First-principles data

Task: estimate the ωB97M-V//ωB97X-D3(BJ) result for gaseous Se(NH2)(NEt2) (name: amido(diethylamido)selenium) (remark: the ion is at best metastable).
Answer: Se 4p share of the extra electron's orbital in the relaxed anion 44 %, N 2p share of the extra electron's orbital in the relaxed anion 42 %, H 1s share of the extra electron's orbital in the relaxed anion 5 %, Se 4s share of the extra electron's orbital in the relaxed anion 4 %, share of the extra electron's orbital in the relaxed anion that lies outside the free atoms' occupied shells 4 % and root-mean-square radius of the extra electron's orbital in the relaxed anion 2.1 Å